Computed values

the gas-phase dissociation SnF4(NHMe2)⁺ (in loosely held pieces) → SnF3(NHMe2) + F⁺ by ωB97M-V//ωB97X-D3(BJ) (remark: not checked against measurements) -> ΔE_diss(0 K) 12.93 eV
the gas-phase dissociation SnMe3(SiCl3)⁻ → SnMe2(SiCl3)⁻ + CH3 by ωB97M-V//ωB97X-D3(BJ) (remark: not checked against measurements) -> ΔE_diss(0 K) 0.83 eV
gas-phase dissociation InMe2(SMe)⁻ → InMe(SMe)⁻ + CH3 by ωB97M-V//ωB97X-D3(BJ) (remark: not checked against measurements) -> ΔE_diss(0 K) 1.39 eV
gas-phase dissociation GeH2(thf)⁻ (in loosely held pieces) → GeH2⁻ + THF, thf: tetrahydrofuran by ωB97M-V//ωB97X-D3(BJ) (remark: not checked against measurements) -> ΔE_diss(0 K) 0.31 eV
gas-phase dissociation Al(C5Me5)⁺ → Al + C5Me5⁺ by ωB97M-V//ωB97X-D3(BJ) (remark: not checked against measurements) -> ΔE_diss(0 K) 3.60 eV
gas-phase release of a singly charged chlorine cation from WCl5(NH2)⁺ to form WCl4(NH2) by ωB97M-V//ωB97X-D3(BJ) (remark: not checked against measurements) -> ΔE_diss(0 K) 5.22 eV
gas-phase dissociation InHEt2⁻ → InEt2 + H⁻ by ωB97M-V//ωB97X-D3(BJ) (remark: not checked against measurements) -> ΔE_diss(0 K) 2.61 eV
the gas-phase dissociation GeCl3(NMe2)⁺ → GeCl3⁺ + NMe2 by ωB97M-V//ωB97X-D3(BJ) (remark: not checked against measurements) -> ΔE_diss(0 K) 3.07 eV
gas-phase elimination of atomic chlorine from GeCl2I⁺ yielding GeClI⁺ by ωB97M-V//ωB97X-D3(BJ) (remark: not checked against measurements) -> ΔE_diss(0 K) 3.34 eV
gas-phase release of a singly charged fluorine cation from PbF4⁺ to form PbF3 by ωB97M-V//ωB97X-D3(BJ) (remark: not checked against measurements) -> ΔE_diss(0 K) 6.95 eV
gas-phase dissociation GeH3Me⁺ (in loosely held pieces) → GeH3⁺ + CH3 by ωB97M-V//ωB97X-D3(BJ) (remark: not checked against measurements) -> ΔE_diss(0 K) 1.58 eV
gas-phase dissociation Co(EtCp)2⁺ → Co(EtCp) + EtCp⁺ by ωB97M-V//ωB97X-D3(BJ) (remark: not checked against measurements; the double hybrid and the other functionals disagree; a ground state's spin is unsure) -> ΔE_diss(0 K) 6.27 eV
gas-phase dissociation AlCpMe2⁺ → AlCpMe + CH3⁺ by ωB97M-V//ωB97X-D3(BJ) (remark: not checked against measurements) -> ΔE_diss(0 K) 5.14 eV
the gas-phase dissociation MoMeF2⁺ → MoMeF + F⁺ by ωB97M-V//ωB97X-D3(BJ) (remark: not checked against measurements) -> ΔE_diss(0 K) 14.41 eV
the gas-phase dissociation SiF3(OPh)⁻ → SiF2(OPh) + F⁻ by ωB97M-V//ωB97X-D3(BJ) (remark: not checked against measurements; the ion is at best metastable) -> ΔE_diss(0 K) 3.34 eV
gas-phase dissociation Ag(PMe3)⁺ → Ag + PMe3⁺ by ωB97M-V//ωB97X-D3(BJ) (remark: not checked against measurements) -> ΔE_diss(0 K) 3.26 eV
gas-phase dissociation ZnMe(tBu)⁺ → ZnMe + tBu⁺ by ωB97M-V//ωB97X-D3(BJ) (remark: not checked against measurements) -> ΔE_diss(0 K) 1.41 eV
gas-phase elimination of atomic chlorine from SF4Cl⁺ yielding SF4⁺ by ωB97M-V//ωB97X-D3(BJ) (remark: not checked against measurements) -> ΔE_diss(0 K) 2.61 eV
gas-phase release of a singly charged bromine cation from NiClBr⁺ to form NiCl by ωB97M-V//ωB97X-D3(BJ) (remark: not checked against measurements; a ground state's spin is unsure; an electronic state is unsure) -> ΔE_diss(0 K) 4.05 eV
gas-phase release of a singly charged fluorine cation from SiF2(OH)⁺ to form SiF(OH) by ωB97M-V//ωB97X-D3(BJ) (remark: not checked against measurements) -> ΔE_diss(0 K) 13.62 eV
gas-phase dissociation Si(NH2)(NMe2)2⁻ → Si(NH2)(NMe2) + NMe2⁻ by ωB97M-V//ωB97X-D3(BJ) (remark: not checked against measurements) -> ΔE_diss(0 K) 2.31 eV
breakup of the free negative ion C2HF3⁻ into C2F3 and H⁻ fragments, parent molecule: trifluoroethylene by ωB97M-V//ωB97X-D3(BJ) (remark: not checked against measurements; the ion is at best metastable) -> ΔE_diss(0 K) 3.68 eV
gas-phase dissociation SnMe3(CH2Ph)⁻ → SnMe2(CH2Ph)⁻ + CH3 by ωB97M-V//ωB97X-D3(BJ) (remark: not checked against measurements; the ion is at best metastable) -> ΔE_diss(0 K) 0.66 eV
breakup of the free negative ion SiBr2⁻ into SiBr and Br⁻ fragments by ωB97M-V//ωB97X-D3(BJ) (remark: not checked against measurements) -> ΔE_diss(0 K) 1.82 eV